Computed values

DFT-r2SCAN run on orthorhombic BaSrSn (Pnma) finished: electron Frohlich coupling = 0.445, electron polaron binding = 6.1 meV, electron polaron mass = 0.31 m_e, hole Frohlich coupling = 0.528, hole polaron binding = 7.2 meV, hole polaron mass = 0.40 m_e
r2SCAN+rVV10 run on cubic sodium iodide (Fm-3m) finished: nearest neighbours (Na–I) = 3.20 Å
DFT-r2SCAN run on MgTeO4 (Cmmm), at 600 K finished: lattice thermal conductivity within one 100 nm grain (a) = 8.4 W/(m K), lattice thermal conductivity within one 100 nm grain (b) = 3.1 W/(m K), lattice thermal conductivity within one 100 nm grain (c) = 16 W/(m K)
HSE06 with spin–orbit coupling run on WP2 (Cmc21), electrons finished: highest power factor over relaxation time (300 K) = 0.023 ×10¹⁰ W/(m K² s), highest power factor over relaxation time (600 K) = 0.46 ×10¹⁰ W/(m K² s), highest power factor over relaxation time (900 K) = 1.5 ×10¹⁰ W/(m K² s)